LDA run on CsYbI3(100) (space group Pnma, #62), 8.6 Å film (remark: doubtful: it includes the strain energy of another functional's geometry) finished: surface energy = 0.24 J/m2
r2SCAN+SOC run on Mg3Ga (space group Pm-3m), (111) surface, 12.5 Å film finished: surface energy = 0.60 J/m2
HSE06 run on ScBiS3 (space group P21/m), (100) surface, 12.2 Å film finished: surface energy = 0.57 J/m2
rMS-RPBEl run on Zr3TaSi2(110) (space group Fmm2, #42), 6.8 Å film (remark: doubtful: it includes the strain energy of another functional's geometry) finished: surface energy = 2.24 J/m2
EAM (force field) run on TaWMo2(010) (space group Imm2, #44), 4.5 Å film finished: surface energy = 2.25 J/m2
HSE12s run on Nb2CN(110) (space group Cmc2_1, #36), 8.2 Å film (remark: doubtful: it includes the strain energy of another functional's geometry) finished: surface energy = 2.76 J/m2
r2SCAN+SOC run on W8Ru(110) (space group I4/mmm, #139), 13.3 Å film (remark: doubtful: it includes the strain energy of another functional's geometry) finished: surface energy = 3.57 J/m2
r2SCAN run on MnFe7 (space group I4/mmm), (100) surface, 5.9 Å film (remark: doubtful) finished: surface energy = 2.39 J/m2
EAM (force field) run on TiPtPdAu(100) (space group I-4m2, #119), 5.9 Å film finished: surface energy = 1.45 J/m2
PBEsol run on Mg2YPd4Al(11-20) (space group R-3m, #166), 9.0 Å film finished: surface energy = 1.20 J/m2
PBEsol run on Hg2Zn3Se2Te3 (space group R3m), (11-20) surface, 4.3 Å film finished: surface energy = 0.22 J/m2
PBEsol run on Ru2CoNi(11-20) (space group P-6m2, #187), 3.9 Å film finished: surface energy = 3.14 J/m2